Q: What does r²SCAN give for orthorhombic AgAlMg (Imma, no. 74)?
A: The bulk elastic modulus is 82 GPa.

Task: estimate the r²SCAN result for triclinic CGd2O7Si (P-1, no. 2).
Answer: bulk elastic modulus 123 GPa

Task: estimate the r²SCAN result for rhombohedral CuRhS2 (R-3m, no. 166).
Answer: bulk elastic modulus 110 GPa

Q: What does r²SCAN give for ErMn2Si2 (I4/mmm)?
A: The bulk elastic modulus is 133 GPa.

Task: estimate the r²SCAN+rVV10 result for monoclinic BiGa2Sr (P21/m, no. 11).
Answer: bulk elastic modulus 40 GPa

Task: estimate the r²SCAN result for tetragonal Ba3Si4 (P42/mnm, no. 136).
Answer: bulk elastic modulus 36 GPa

Task: estimate the r²SCAN result for orthorhombic Ca3MgO4 (Pmmm, no. 47).
Answer: bulk elastic modulus 125 GPa

Q: What does r²SCAN give for AgNbF6 (P-31c)?
A: The bulk elastic modulus is 10 GPa.

Task: estimate the r²SCAN result for tetragonal CrCuNi2 (P4/mmm, no. 123).
Answer: bulk elastic modulus 179 GPa

Q: What does r²SCAN give for tetragonal Nb4Sb2Si (I4/mcm, no. 140)?
A: The bulk elastic modulus is 131 GPa.

Task: estimate the r²SCAN result for orthorhombic CoDySi2 (Cmcm, no. 63).
Answer: bulk elastic modulus 135 GPa

Task: estimate the r²SCAN+U result for triclinic Ca3Fe2Mo2O12 (P1, no. 1).
Answer: bulk elastic modulus 150 GPa